Crystal	System	Theory	Remark	Hf 4f7/2 core-level binding energy shift relative to hafnium bonded to 4 nitrogen atoms in gas-phase tetrakis(dimethylamido)hafnium [eV]	Initial-state part of the Hf 4f7/2 shift (relative to Hf bonded to 4 N in gaseous Hf(NMe2)4) [eV]	Final-state (screening) part of the Hf 4f7/2 shift (relative to Hf bonded to 4 N in gaseous Hf(NMe2)4) [eV]
hydroxylated monoclinic HfO2(001), with 7.6 bridging OH per nm²	Hf atom (in C8H25HfN4; bonded to 4 N, and to 2 O of the surface) of reacted Hf(NMe2)4 (turned into C8H25HfN4 (with H from the slab, on Hf and O)), coverage 0.95 per nm²	r2SCAN ΔSCF on r2SCAN+rVV10 geometries	not checked against measurements; other products may be lower; less sure for a transition metal in a compound	0.90	1.82	-0.92